Relaxed structures from a DFT study of the gas-phase protolysis TaCp(CO)4 + N2H4 → Ta(NH2NH)(CO)4 + CpH

They can include metastable forms and fragments. Learned potentials proposed many of the starting structures.

A free molecule (4 C, 3 H, 2 N, 4 O and 1 Ta atoms, singlet), relaxed in ωB97X-D3(BJ):
14
pbc="F F F"
Ta -0.129 -0.004 0
C -0.25 1.346 -1.568
O -0.353 2.128 -2.406
C -1.951 -0.295 -0.967
O -2.957 -0.455 -1.498
C 1.565 -0.253 -1.231
O 2.52 -0.375 -1.856
C -0.152 -1.928 -0.769
O -0.197 -3.013 -1.151
N -0.544 0.448 1.924
H -1.011 0.642 2.798
N 0.884 0.512 1.975
H 1.317 -0.185 2.571
H 1.258 1.432 2.179

The products' complex (9 C, 9 H, 2 N, 4 O and 1 Ta atoms, singlet), relaxed in ωB97X-D3(BJ):
25
pbc="F F F"
Ta 0.541 -1.167 -0.237
C -1.04 2.163 -0.839
H -1.041 3.16 -1.318
C -1.706 2.217 0.506
H -2.761 2.454 0.653
C -0.799 1.961 1.475
H -0.976 1.972 2.553
C 0.5 1.664 0.847
H 1.428 1.489 1.396
C 0.372 1.764 -0.506
H 1.181 1.738 -1.238
C 0.504 -3.123 -0.841
O 0.485 -4.218 -1.207
C 1.781 -2.266 1.024
O 2.414 -2.908 1.741
C 1.169 -1.247 -2.224
O 1.483 -1.332 -3.328
C 2.52 -0.417 -0.335
O 3.577 0.031 -0.419
N -1.204 -1.043 1.18
H -1.533 -1.915 1.578
H -1.486 -0.253 1.75
N -1.519 -0.845 -0.204
H -1.539 1.465 -1.528
H -2.354 -1.344 -0.477
